Au (space group Fm-3m), +0.8% biaxial strain in the (001) plane; LDA; calculated band gap: 0.00 eV; vs experiment: unstrained Au (Fm-3m): band gap = 0 eV (a metal, no gap)
LiAgH2 (space group R-3m); PBEsol; density: 5.339 g/cm³; mean distance to the nearest neighbour: 2.074 Å; lattice constant a: 2.957 Å; lattice constant c: 14.39 Å; mean distance from the H site to its 3 nearest neighbours: 2.061 Å
AlAsO4 (space group I-4), -1% uniaxial strain along [001]; PBEsol; calculated smallest direct gap: 4.396 eV
Pb1 Se1, isolated sheet, biaxial in-plane strain ε = +4.8%; HSE06@PBE; electron affinity: 3.28 eV
orthorhombic ordered Cu₃Al₀.₅Ga₀.₅ (space group #25); LDA; density of states within about 0.2 eV of the Fermi level: 0.314 states/eV per atom
cubic perovskite LaAlO₃; WC (remark: doubtful); hole mass (harmonic mean over directions): 0.889 m_e
orthorhombic Bi1 S3 Sb1 (space group #71); TPSS; density of states within about 0.2 eV of the Fermi level: 0.237 states/eV per atom
monoclinic Ba₂BiTaO₆; LDA (remark: doubtful: it includes the strain energy of another functional's geometry); energy of formation: -2.91 eV/atom
CsMn2B2 (space group I4/mmm); BLYP (remark: doubtful: it includes the strain energy of another functional's geometry); energy of formation: 0.06 eV/atom
cubic ordered Cd₀.₂₅Zn₀.₇₅Se (space group #215); PBEsol; lattice constant a: 5.750 Å; density: 5.454 g/cm³; mean distance to the nearest neighbour: 2.473 Å; shortest distance from Cd to its first shell of neighbours: 2.604 Å; longest distance from Cd to its first shell of neighbours: 2.604 Å
tetragonal Al1 O6 Sr2 V1 (space group #123); PBEsol; density of states within about 0.2 eV of the Fermi level: 0.085 states/eV per atom
orthorhombic Br1 K2 P1 Pb1 (space group #65); PET-OMAD-S (machine-learned potential); energy of formation: -0.56 eV/atom
TaWCrC (space group P-3m1), P-3m1 order with 17% unlike pairs; WC; density of states within about 0.4 eV of the Fermi level: 0.780 states/eV per atom
cubic O6 Sn1 Sr1 Ti2 (space group #225); r2SCAN (remark: doubtful); hole mass (harmonic mean over directions): 0.705 m_e
monoclinic ordered Zr₀.₅Ti₀.₅Mo₀.₅W₀.₅O₄ (space group #6); PBEsol; calculated band gap: 0.00 eV
orthorhombic As1 In3 Sb2 (space group #44); PET-OMAD-S (machine-learned potential); lowest optical phonon at the zone centre (negative if imaginary): 43.49 cm⁻¹
monoclinic As1 O1 Ta1 (space group #12); SevenNet-l3i5 (machine-learned potential); lowest optical phonon at the zone centre (negative if imaginary): 40.34 cm⁻¹
orthorhombic Cl1 O1 V1 (space group #59); r2SCAN+D3(BJ); longest distance from Cl to its first shell of neighbours: 2.367 Å
cubic Hf1 La1 Li1 O6 Ti1 (space group #216), at p = 10 GPa; PBE (remark: doubtful); mean electron mass: 0.62 m_e
HfTi2O6 (space group P-3m1); optB86b-vdW (remark: doubtful: it includes the strain energy of another functional's geometry); energy of formation: -3.26 eV/atom
orthorhombic ordered Ga₁.₅Al₁.₅N₂As (space group #25); PET-OMat-S (machine-learned potential); shear modulus (Hill average): 58.45 GPa; Young's modulus (Hill average): 150.5 GPa; Poisson's ratio (Hill average): 0.287; Vickers hardness (empirical estimate): 8.826 GPa; longitudinal speed of sound in a polycrystal: 6.437 km/s; transverse speed of sound in a polycrystal: 3.517 km/s
rhombohedral Co3 Ge2 S2 (space group #166), -2.4% [0001] uniaxial strain; PBEsol; density of states within about 0.2 eV of the Fermi level: 0.581 states/eV per atom; spin polarisation near the Fermi level: 17.46 %; largest spin moment on one atom: 0.205 μB; energy relative to the unstrained cell: 5.317 meV/atom; uniaxial stress, positive in tension: -5.712 GPa
rhombohedral O3 Si1 Zn1 (space group #161); PBEsol; density: 5.567 g/cm³; mean distance to the nearest neighbour: 1.823 Å; lattice constant a: 4.858 Å; lattice constant c: 12.39 Å; mean distance from the Si site to its 6 nearest neighbours: 1.809 Å; vs experiment: O3 Si1 Zn1 (amorphous): density = 3.86 g/cm³ (glass)
Cd2SSe (space group P3m1), +0.75% uniaxial strain along [0001]; HSE06@PBE; calculated band gap: 1.44 eV